Calculated properties

We ran rev-vdW-DF2 on Mg2TiNbIr2Zn2 in P-4m2 and found that its volume is 15.5 Å³ per atom. When triclinic C8H10N2O6 in P1, #1 is calculated with M11, the theoretical smallest direct gap is 9.903 eV. We ran PBEsol on ZrO2 in Pbca and found that its formation energy is -3.48 eV per atom. Experiment gives ZrO2 (monoclinic, P21/c) a formation enthalpy of -1100.6 kJ/mol, or -3.8023 eV/atom (298 K). When Ti3Pt2NiSi3 in P3m1 is calculated with PBEsol, the hole mass (harmonic mean over directions) is 1.880 m_e, the shear modulus (Hill average) is 78.92 GPa, the Young's modulus (Hill average) is 205.9 GPa, the elastic constant C11 is 287.1 GPa and the elastic constant C12 is 124.5 GPa. When rhombohedral In4CuNi2 in R-3m, #166 is calculated with LDA (remark: doubtful: it includes the strain energy of another functional's geometry), the formation energy is -0.06 eV per atom. We ran r2SCAN on cubic GaNiMo4S8 in F-43m, #216 and found that its bulk modulus is 132 GPa. When monoclinic Ca4Sr2SeTe5 in C2/m, #12 (+1% uniaxial strain along [010]) is calculated with HSE06, the lattice constant a is 7.844 Å, the lattice constant b is 13.76 Å, the lattice constant c is 7.839 Å, the density is 4.387 g/cm³, the mean distance to the nearest neighbour is 3.146 Å and the shortest distance from Te to its first shell of neighbours is 3.173 Å. When orthorhombic AlCu5NiRu in Pmm2, #25 is calculated with SevenNet-l3i5 (machine-learned potential), the volume is 12.4 Å³ per atom.